hybrid DFT (HSE06) gives Ni_Al in 2H-aluminum nitride (charge +1, spin 1, about C3v symmetry, nucleus: N with 1 Ni at 1.89 Å and 3 Al at 1.90 to 1.94 Å, 1.89 Å from the atom with the most spin, mean of 3 alike) (remark: may be spin-contaminated) a principal component of A(¹⁴N) with the smallest absolute value of 4.02 MHz, a ¹⁴N principal hyperfine coupling constant (middle by magnitude) of 9.34 MHz, a ¹⁴N HFC tensor principal value of greatest magnitude of 19.8 MHz and a core contribution to A_iso(¹⁴N) of -4.73 MHz.

DD-r2SCAN gives Os on Zn's site in wurtzite ZnO in P63mc (net spin 2 μB at charge +2 and 3 μB at charge +1, in a metastable form at charge +2) (remark: a lower electronic state was found; the spin is unsure; from an extrapolated curve; such values missed their lab check) a structural relaxation energy of the q = +1 state from the atomic positions of the q = +2 state of 1.34 eV and a Huang–Rhys factor in charge state +1, starting from the geometry of charge state +2 of 53.

DFT (r2SCAN) predicts that the 13 non-hydroxyl O atoms (those within 4 Å of the defect) at interstitial H (charge -1; as a hydroxyl; nearest metals Ga at 2.5 Å, In at 2.6 Å, In at 2.6 Å, Ga at 2.6 Å and In at 3.1 Å) in amorphous In-Ga-Zn-O (In:Ga:Zn = 3:1:1) (remark: not checked against measurements; a learned potential made the glass; metals trap two of the electrons, and in HSE06 such forms are almost never as stable as charge +1; without the cell's charged background, about 0.2 eV higher per unit of positive charge) has an initial-state contribution to the mean oxygen 1s binding-energy shift from the same atoms in the absence of the defect of 0.29 eV.

r2SCAN on HSE06 geometries predicts that a Si_As-Zn_Ga pair in zincblende gallium arsenide (charge -1, spin 1/2, about C3v symmetry, nucleus: As with 1 Zn at 2.43 Å and 3 Ga at 2.43 to 2.44 Å, 4.02 Å from the atom with the most spin, mean of 3 alike) (remark: the isotropic part lacks core polarization; in a test radical the isotropic part was over 25% off the all-electron value) has an A_iso(⁷⁵As) of 29.4 MHz and a b(⁷⁵As) (anisotropic hf term, A∥ = a + 2b) of 13.3 MHz.

r2SCAN + harmonic transition-state theory predicts that a Si dangling bond (backed by two Si and one Ge, a model of the Pb1 centre) near the interface of SiO2 on fully strained Si0.75Ge0.25(001) (a∥ = a_Si) (1.0 Å into the Si0.75Ge0.25 from interface 1, total charge -1, reaction: Si-H → H in one of that atom's back bonds) (remark: one path at one site in one model; a carrier stays in the bands, so the reacting atoms have another charge; only H's modes are counted, with one too many at the saddle; no tunnelling; the same calculation in HSE06 missed its lab check) has a kH/kD for the forward reaction at 125 °C of 1.2 and a kH/kD for the forward reaction at 400 °C of 1.1.

transition-state theory on ωB97M-V//r2SCAN+rVV10 gives the ligand transfer Cl* + Sn(acac)2 → acac* + SnCl(acac), which hands acac to a top La atom (originally bonded to 8 Cl) on LaCl3(10-10) (1.96 nm² cell) (remark: r2SCAN+rVV10 missed its lab check on barriers; the products lie above the transition state) a lg(k/s⁻¹) at 150 °C, reactant state an intermediate of 8.9, a lg(k/s⁻¹) at 250 °C, reactant state an intermediate of 9.6 and a lg(k/s⁻¹) at 350 °C, reactant state an intermediate of 10.1.

optB88-vdW//rev-vdW-DF2 gives BH2 on Ir(211) with 1.6 hfac nm⁻² preadsorbed (1.82 nm² cell, hfac: hexafluoroacetylacetonate) (remark: the same calculation in rev-vdW-DF2 missed its lab check on clean surfaces; an adsorbed state may be short-lived; the clean surface's cell may differ in width) a ΔE_ads relative to the clean surface (positive = weaker adsorption) of 0.27 eV.

HISS predicts that La on Si's site near the interface of SiO2 on the polar faces of 4H-SiC (3.0 Å into the amorphous SiO2 from interface 2, the C face, (000-1), of 4H-SiC against SiO2, at a site bonded to 1 C + 3 O) (remark: one site in one model; shallow levels aren't counted; includes a wider rearrangement of the stack) has a stable charge state at the VBM of 4H-SiC of 1 e and an equilibrium charge state at EF = EC in 4H-SiC of -1 e.